First-principles data

SrPrEuNbO6 (No. 2)
functional: r2SCAN+rVV10
shear modulus μ: 62 GPa
modulus of elasticity: 162 GPa